First-principles data

- YAlO3 (R-3c), +1.5% biaxial strain in the (0001) plane: GGA-PBE calculated direct band gap 4.954 eV
- zinc blende SiC, -1% biaxial strain in the (111) plane: GW (G₀W₀@PBE) calculated direct band gap 5.527 eV [expt.: unstrained SiC (3C, F-43m): smallest direct gap 6.0 eV (298 K)]
- WMoS2Te2 (P3m1): HSE06@PBE calculated direct band gap 1.863 eV
- MgSn2ZnO4 (P4mm): optB88-vdW+U calculated direct band gap 1.634 eV